DFT results

Crystal, Symmetry, Functional, Remark, Volume per atom [Å³/atom]
NiSO, "P4/nmm, No. 129", MACE-MPA-0 (machine-learned potential), -, 14.4
LiGe2As3, Imm2, DFT-HSE06, -, 23.0
Pd5Ir3, "Cmmm, No. 65", DFT-r2SCAN, -, 14.6
Zn4Pd3Mg2, "C2/m, No. 12", DFT-r2SCAN, -, 14.8
K2TaNbO6, Fm-3m, SevenNet-l3i5 (machine-learned potential), -, 13.2
TiNi2Al5, I4/mmm, DFT-r2SCAN, -, 13.7
In2GaAlNP3, Cm, DFT-r2SCAN, -, 20.4
In2ScY2, "P4/mbm, No. 127", r²SCAN+D3(BJ), -, 27.0
BiInRb2Br6, "R3, No. 146", DFT-PBEsol, -, 38.8
Co3FeV4Ta4, "P422, No. 89", MACE-MPA-0 (machine-learned potential), -, 14.1
ZnCdO2, "Pna2_1, No. 33", MACE-MPA-0 (machine-learned potential), -, 14.5
AlPd6, "R-3, No. 148", SevenNet-0 (machine-learned potential), -, 15.2
GaIn3Zn4Ag4, "P3m1, No. 156", DFT-PBEsol, -, 17.9
RuCaSr2O6, "Fm-3m, No. 225", WC, not the ground state, 13.6
In2Rh4LaCa, "P-6m2, No. 187", DFT-PBEsol, -, 19.7
Al8Ru3FeNi4La4, "I-42m, No. 121", SevenNet-l3i5 (machine-learned potential), -, 18.0